Computed values

Formula & Space group & System & Method & Surface formation energy [J/m²] \\
\hline
(111)-oriented Gd$_2$CdSe$_4$ surface & Fd$\bar{3}$m, no. 227 & - & r2SCAN+rVV10 & 0.7 \\
V2CAs & P63/mmc & (10-10) surface & DFT-r2SCAN & 1.6 \\
(010)-oriented Fe$_6$Ga surface & C2/m, no. 12 & - & DFT-r2SCAN & 2.3 \\
WC-type ZrSe & P-6m2 & (20-21) surface & DFT-r2SCAN & 1.5 \\
(10$\bar{1}$2)-oriented 6H-Ba$_3$Cr$_2$MoO$_9$ surface & - & - & DFT-r2SCAN & 1.2 \\
HgCdSeS & R3m & (02-21) surface & DFT-r2SCAN & 0.4 \\
YNi5 & P6/mmm & (11-20) surface & DFT-r2SCAN & 2.2 \\
(21$\bar{3}$1)-oriented Co$_4$GaGe$_3$ surface & R3, no. 146 & - & DFT-r2SCAN & 1.5 \\